Simulation summary

crystal  symmetry  system  method  remark  result
Ni2HfGa  Fm-3m  r2SCAN structure  r²SCAN + spin-orbit coupling + Boltzmann transport with a constant relaxation time  the same calculation in r2SCAN missed its lab check on Hall coefficients for a constant mean free path; the mean Hall coefficient's sign depends on the scattering that is assumed  low-field Hall coefficient R$_0$ at T = 295 K 0.193 ×10⁻¹⁰ m³/C
W solutes at the symmetric Σ11 (113)[1-10] tilt boundary in fcc Rh  -  substitutional at Rh site, 2.78 solute atoms/nm²  r²SCAN + Landauer transport  this method missed its lab check on pure metals' clean boundaries; the solute hardly binds there; the solute's site lies off the boundary plane; may not be converged  added area-specific resistance vs. the undoped boundary 0.118 fΩ m²; areal resistance 0.312 fΩ m²; electron reflection coefficient R (mean) 42.4 %; Landauer–Büttiker conductance per unit area 1.359 ×10¹⁵ S/m²